Calculated properties

| compound | space group | system | method | result |
|---|---|---|---|---|
| TaV$_{2}$CN$_{2}$ | Amm2, orthorhombic | biaxially strained by -1.6% in the (001) plane | DFT (PBE) | mean atomic volume 9 Å3/atom |
| chromium(III) chloride | - | atomically thin sheet, biaxial strain ε$_{∥}$ = +3% | hybrid DFT (HSE06) | highest spin moment of any atom 2.778 Bohr magnetons |